[r²SCAN with HSE06 band edges] rhombohedral YOF, potassium incorporated on the yttrium sublattice (K_Y): no-phonon line energy for electron trapping by the defect in charge state -1 = 5.06 eV, structural relaxation energy after a defect of charge -1 captures an electron = 1.21 eV, mean phonon energy ħω for electron capture at q = -1 = 45 meV, lower bound on the electron–phonon coupling strength (Huang–Rhys S) for electron capture at defect charge -1 = 27.0, classical barrier for electron capture by multiphonon emission at a center of charge -1 = 3.07 eV, luminescence band width at 300 K for capture of an electron by the defect with charge -1 = 0.65 eV
[HSE06 on r²SCAN+rVV10 geometries] layered hexagonal (held flat) BeO with Zn on 16.7% of the cation sites, stress-free, one quasi-random Be40Zn8O48 cell (remark: this method missed its lab check): computed bandgap (counting any defect levels) = 6.0 eV
[RPBE//rev-vdW-DF2] CH2CHC adsorbed on Al/Cu-terminated η2-CuAl(001) (axes b < c < a) (remark: the same calculation in rev-vdW-DF2 missed its lab check): formation energy referenced to gas-phase CH4 and H2 = 4.63 eV
[hybrid DFT (HSE06)] rhombohedral Sb2Te3 (space group R-3m, No. 166), rhodium incorporated on the antimony sublattice (Rh_Sb): minimum Rh–Te interatomic distance in charge state 0 = 2.67 angstrom, distance of the Rh atom from the lattice site, charge 0 = 0.33 angstrom
[HSE06 on r²SCAN geometries] a-Ga-Zn-O (cation ratio Ga:Zn = 5:1), O atom (bonded to 3 Ga and 1 Zn; to 2 Ga and 1 Zn without the defect; 2.65 Å from the defect) at an O vacancy (charge 0; the missing O was bonded to 3 Ga; nearest metals Ga at 1.3 Å, Ga at 1.4 Å, Ga at 3.0 Å, Ga at 3.2 Å and Ga at 3.5 Å) (remark: such values missed their lab check; a learned potential made the glass; includes a lasting rearrangement of the glass): ¹⁷O quadrupolar coupling constant C_Q = 2.08 MHz
[TASK] near-interfacial germanium vacancy in a SiO2/Si0.75Ge0.25 heterostructure ((110) orientation, Si0.75Ge0.25 strained to match Si), 6.5 Å into Si0.75Ge0.25 from interface no. 2, site having 1 Ge and 3 Si atoms as bonding partners (remark: one site in one model; includes a wider rearrangement of the stack; the same calculation in HSE06 missed its lab check): ε(0/-1) − E_VBM, Si0.75Ge0.25 = 0.33 eV, ε(-1/-2) − E_VBM, Si0.75Ge0.25 = 0.60 eV
[ωB97X-D3(BJ)] gas-phase protolysis MoHCp(CO)3 + HCOOH → Mo(HCOO)Cp(CO)3 + H2: R_Mo–H (reacting bond in reactant 1) = 1.70 angstrom, MBO of the reacting Mo–H bond in reactant 1 = 0.72, Hirshfeld charge of Mo in the first reactant = 0.30 e, length of the reacting H–O bond in the second reactant = 0.97 angstrom, Mayer bond order in reactant 2 of the H–O bond involved in the reaction = 0.95
[r²SCAN with half a core hole] amorphous 1:2:1 indium-gallium-zinc oxide, O atom (neighbours Zn at 1.87 Å (which has 4 O), Ga at 1.90 Å (3 O), In at 2.04 Å (5 O); 3.27 Å from the defect) at an O vacancy (charge 0; the missing O was bonded to 2 Ga and 1 Zn; nearest metals Zn at 1.6 Å, Ga at 1.7 Å, Ga at 2.3 Å, Ga at 2.8 Å and Zn at 3.7 Å), broadening of 1 eV, energy axis shifted so the ZnO peak matches experiment (remark: such values missed their lab check; a learned potential made the glass): O K-edge absorption onset at a cross section of 0.25 Mb = 531.66 eV, O K-edge XAS centroid (528–548 eV) = 538.91 eV, location of the 1st of 3 maxima in the O K-edge absorption cross-section = 534.1 eV, O K-edge absorption peak energy (2nd of 3 peaks) = 537.7 eV, photon energy at the 3rd of 3 O K-edge absorption maxima = 544.5 eV
[r²SCAN molecular dynamics] Si0.5Ge0.5(100)-(2×1) with one H per dimer atom and 6.5 Cl per nm² substituted for H, recoil ejection of SiCl from the surface, T = 0 K, supercell area 1.22 nm², one trajectory following a 7.543 eV outward normal recoil of the whole SiCl species, with its Si atom 2.03 Å deeper than the topmost atom and 3 Si–Ge bonds to the surface: largest slab-atom displacement at the moment the ejected SiCl comes clear = 0.95 angstrom
[r²SCAN on r²SCAN+rVV10 geometries] As2Se3 with an amorphous structure, reaction As-As + HCl → As-Cl + H-As of one molecule with one As-As bond, at one typical 2.5 Å bond, attacked As bonded to 2 Se and 1 As, leaving As bonded to 2 Se and 1 As at 89° and 101° to the bond (remark: the same calculation in r2SCAN+rVV10 missed its lab check on reaction energies; a learned potential made the glass): E(product) − E(empty glass) − E(free molecule) = 0.65 eV
[r²SCAN+rVV10 on rescaled r²SCAN geometries] WN (space group Pm-3m, No. 221), V_W–Ar complex (remark: not checked against measurements; the lowest interstitial has a host atom off its site, which may take a high barrier to reach; in the undisturbed crystal it would dissolve less, bind to vacancies much more strongly and perhaps move faster; the small cell strains the interstitial, raising its energy): log10 of the vacancy concentration per host atom required to trap 50% of the Ar at 100 °C = -79.1, log10 of the vacancy concentration per host atom required to trap 50% of the Ar at 400 °C = -43.9, log10 of the vacancy concentration per host atom required to trap 50% of the Ar at 800 °C = -27.6
[ωB97X-D3(BJ)] gas-phase ligand exchange MoO2F2 + Al(N(CH3)2)3 → MoO2(N(CH3)2)F + Al(N(CH3)2)2F: R_Mo–F (reacting bond in reactant 1) = 1.84 angstrom, MBO of the reacting Mo–F bond in reactant 1 = 0.82, Hirshfeld charge of Mo in the first reactant = 1.10 e, length of the reacting Al–N bond in the second reactant = 1.78 angstrom, Mayer bond order in reactant 2 of the Al–N bond involved in the reaction = 1.11, Hirshfeld (stockholder) charge of aluminum in the second reactant = 0.58 e